First-principles data

## CaY2MoO6 (space group P1)
r2SCAN+U and HSE06 results
ω_LO,max: 684 1/cm

## AgZnNi2F8 (space group C2/m)
r2SCAN+U and HSE06 results
ω_LO,max: 566 1/cm

## monazite praseodymium phosphate
r2SCAN meta-GGA results
ω_LO,max: 1172 1/cm

## AgCrF6 (space group P-1)
r2SCAN+U and HSE06 results
ω_LO,max: 746 1/cm

## KAlAs2O7 (space group P-1)
r2SCAN meta-GGA results
ω_LO,max: 1000 1/cm

## Sr2MgP2 (space group Cmc21)
r2SCAN and r2SCAN+rVV10 results
ω_LO,max: 375 1/cm

## ordered Ga0.5Al0.5Cl2 (space group Pnna)
r2SCAN and r2SCAN+rVV10 results
ω_LO,max: 530 1/cm

## Ba3Rh(BO3)3 (space group R-3)
r2SCAN meta-GGA results
ω_LO,max: 1296 1/cm

## Na3Mn2SbO6 (space group C2/m)
r2SCAN+U and HSE06 results
ω_LO,max: 628 1/cm

## nickel tellurite (space group Pnma)
r2SCAN+U and HSE06 results
ω_LO,max: 728 1/cm

## Mg2VWO6 (space group P1)
r2SCAN+U and HSE06 results
ω_LO,max: 811 1/cm

## Cs2Hg3Se4 (space group Ibam)
r2SCAN and r2SCAN+rVV10 results
ω_LO,max: 245 1/cm

## Ca2MnSbO6 (space group P-1)
r2SCAN+U and HSE06 results
ω_LO,max: 771 1/cm

## KAs4O6Cl (space group P6/mmm)
r2SCAN and r2SCAN+rVV10 results
ω_LO,max: 730 1/cm

## Y4Zr3O12 (space group P-1)
r2SCAN meta-GGA results
ω_LO,max: 715 1/cm

## RbAuTe (space group Pmma)
r2SCAN and r2SCAN+rVV10 results
ω_LO,max: 207 1/cm